Calculated properties

We ran optB86b-vdW on r²SCAN geometries on vacancy-mediated migration of tin in vanadium aluminium carbide (V2AlC) (P6_3/mmc, no. 194) (substituting for Al, as a complex with a vacant Al site) (remark: not checked against measurements; activation energies built on it missed their lab check) and found that its barrier to migration parallel to the (001) plane is 0.77 eV and its maximum saddle-point energy of the dopant-moving jumps, with the lowest dopant–vacancy pair as zero is 0.59 eV.